WC gives Ti2InN (space group P63/mmc) (+1.6% biaxial strain in the (10-10) plane) a calculated band gap of 0.00 eV. As measured, unstrained Ti2InN (Cr2AlC type, P63/mmc) has a band gap of 0 eV (a metal, no gap).
PBEsol gives wurtzite-stannite Cu2CdGeS4 (space group Pmn21) (+1.6% uniaxial strain along [001]) a hole mass (harmonic mean over directions) of 0.301 m_e, an energy relative to the unstrained cell of 1.741 meV/atom and a uniaxial stress, positive in tension of 1.887 GPa.
SCAN+rVV10 predicts that Ir$_7$Ni (space group Fm-3m) has a formation energy of 0.01 eV per atom.
LDA gives rutile ruthenium dioxide (+4.5% shear strain between [100] and [001]) a density of states within about 0.2 eV of the Fermi level of 0.570 states/eV per atom, an energy relative to the unstrained cell of 7.548 meV/atom and a shear stress of 5.320 GPa.
r2SCAN gives MgNi$_2$Ga (space group P4$_2$/mmc) a density of states within about 0.4 eV of the Fermi level of 0.519 states/eV per atom.
rVV10 predicts that In$_5$AlP$_4$As$_2$ (space group P3m1) has a volume of 26.7 Å³ per atom.
LDA gives Zr8C4O (space group P-4m2) (remark: doubtful: it includes the strain energy of another functional's geometry) a formation energy of -1.05 eV per atom.
GAM predicts that Ni$_3$Pt$_2$Ag (space group Cm) (on the lattice of Ru3Pt2Ag) has a density of states within about 0.2 eV of the Fermi level of 1.604 states/eV per atom, a spin polarisation near the Fermi level of -79.75 % and a largest spin moment on one atom of 0.839 μB.